First-principles data

Crystal & Space group & Theory & Result \\
\hline
GeSiSe₃ & C2/m & HSE & ΔHf -0.3 eV per atom \\
NaAlSe₂ & I4̄2d & HSE & calculated energy gap 3.7 eV \\